First-principles data

Calculations on the gas-phase dissociation Ni(CO)3(PH3) → Ni(CO)3 + PH3 with B2GP-PLYP-D3(BJ)//ωB97X-D3(BJ) (remark: not checked against measurements) yield a bond dissociation energy at 0 K of 1.48 eV. With r2SCAN-D4//ωB97X-D3(BJ), we obtain for H atom loss from gaseous GeH(CF3) to form Ge(CF3) (remark: not checked against measurements) a bond dissociation energy at 0 K of 2.86 eV. With ωB97M-V//ωB97X-D3(BJ), we obtain for the unimolecular gas-phase decomposition of HfO(OH)2 to HfO(OH) + OH (remark: not checked against measurements) a bond dissociation energy at 0 K of 5.23 eV. Calculations on the unimolecular gas-phase decomposition of Mo(CO)(NO) to Mo(CO) + NO with ωB97M-V//ωB97X-D3(BJ) (remark: not checked against measurements; unsure, as CCSD(T) disagrees; a ground state's spin is unsure) yield a bond dissociation energy at 0 K of 2.56 eV. Calculations on the gas-phase dissociation Ru(MeCp)2 → Ru(MeCp) + MeCp with ωB97M-V//ωB97X-D3(BJ) (remark: not checked against measurements) yield a bond dissociation energy at 0 K of 5.86 eV. Calculations on the gas-phase dissociation GeCl3(OiPr) → GeCl2(OiPr) + Cl with PBE0-D3(BJ)//ωB97X-D3(BJ) (remark: not checked against measurements) yield a bond dissociation energy at 0 K of 3.80 eV. With ωB97M-V//ωB97X-D3(BJ), we obtain for the gas-phase dissociation MgH(NMe2) → Mg(NMe2) + H (remark: not checked against measurements) a bond dissociation energy at 0 K of 3.08 eV. With ωB97M-V//ωB97X-D3(BJ), we obtain for F atom loss from gaseous MoH2F3 to form MoH2F2 (remark: not checked against measurements; a ground state's spin is unsure) a bond dissociation energy at 0 K of 4.31 eV. With CCSD(T)//ωB97X-D3(BJ), we obtain for F atom loss from gaseous HfFCl to form HfCl (remark: not checked against measurements; spin-contaminated) a bond dissociation energy at 0 K of 6.80 eV. Calculations on Rh(PF3)(g) dissociating to Rh(g) and PF3(g) with r2SCAN-D4//ωB97X-D3(BJ) (remark: not checked against measurements; a ground state's spin is unsure; an atom's spin-orbit lowering may be too small) yield a bond dissociation energy at 0 K of 2.33 eV. With ωB97M-V//ωB97X-D3(BJ), we obtain for the gas-phase dissociation InCl3(NHMe2) → InCl3 + HNMe2 (remark: not checked against measurements) a bond dissociation energy at 0 K of 1.51 eV. Calculations on O atom loss from gaseous NbO(NH2)2 to form Nb(NH2)2 with B2GP-PLYP-D3(BJ)//ωB97X-D3(BJ) (remark: not checked against measurements) yield a bond dissociation energy at 0 K of 8.02 eV. Calculations on the unimolecular gas-phase decomposition of InH3(OH2) to InH3 + H2O with ωB97M-V//ωB97X-D3(BJ) (remark: not checked against measurements) yield a bond dissociation energy at 0 K of 0.43 eV. With r2SCAN-D4//ωB97X-D3(BJ), we obtain for H atom loss from gaseous GeH(OH)3 to form Ge(OH)3 (remark: not checked against measurements) a bond dissociation energy at 0 K of 3.33 eV. With ωB97M-V//ωB97X-D3(BJ), we obtain for the gas-phase dissociation SiH3(OtBu) → SiH3 + OtBu (remark: not checked against measurements) a bond dissociation energy at 0 K of 4.76 eV. Calculations on the gas-phase dissociation RhCp(CO)(OH2) → Rh(CO)(OH2) + Cp with B2GP-PLYP-D3(BJ)//ωB97X-D3(BJ) (remark: not checked against measurements) yield a bond dissociation energy at 0 K of 3.04 eV. Calculations on the gas-phase dissociation MoCl3(NCMe) → MoCl2(NCMe) + Cl (NCMe: acetonitrile) with PBE0-D3(BJ)//ωB97X-D3(BJ) (remark: not checked against measurements) yield a bond dissociation energy at 0 K of 2.97 eV. Calculations on the gas-phase dissociation SiH2(iPr) → SiH2 + iPr with B2GP-PLYP-D3(BJ)//ωB97X-D3(BJ) (remark: not checked against measurements) yield a bond dissociation energy at 0 K of 2.47 eV. With ωB97M-V//ωB97X-D3(BJ), we obtain for the gas-phase dissociation YH(vinyl)2 → Y(vinyl)2 + H (remark: not checked against measurements) a bond dissociation energy at 0 K of 3.20 eV. Calculations on the gas-phase dissociation SiF(NMe2)3 → Si(NMe2)3 + F with ωB97M-V//ωB97X-D3(BJ) (remark: not checked against measurements) yield a bond dissociation energy at 0 K of 7.08 eV. Calculations on the gas-phase dissociation VO(OiPr)2 → VO(OiPr) + OiPr with ωB97M-V//ωB97X-D3(BJ) (remark: not checked against measurements) yield a bond dissociation energy at 0 K of 4.23 eV. Calculations on the gas-phase dissociation AsO2Br → AsO2 + Br with r2SCAN-D4//ωB97X-D3(BJ) (remark: not checked against measurements) yield a bond dissociation energy at 0 K of 2.10 eV. Calculations on the gas-phase dissociation GeMe3(OSiMe3) → GeMe2(OSiMe3) + CH3 with r2SCAN-D4//ωB97X-D3(BJ) (remark: not checked against measurements) yield a bond dissociation energy at 0 K of 3.15 eV. With r2SCAN-D4//ωB97X-D3(BJ), we obtain for the gas-phase dissociation BHEt → BH + C2H5 (remark: not checked against measurements) a bond dissociation energy at 0 K of 3.73 eV.